Computed values

We ran PBEsol on random substitution of rhodium by tungsten in rhodium aluminide (space group #221) (concentration 6% on the rhodium sublattice, 2.8 per 100 sites overall) and found that its typical nearest-neighbor distance d(W–W) is 4.36 Å, its typical nearest-neighbor distance from W to Rh is 3.00 Å, its typical nearest-neighbor distance from W to Al is 2.58 Å, its typical nearest-neighbor distance d(Rh–Rh) is 2.96 Å, its typical nearest-neighbor distance from Rh to Al is 2.56 Å and its typical nearest-neighbor distance d(Al–Al) is 2.97 Å.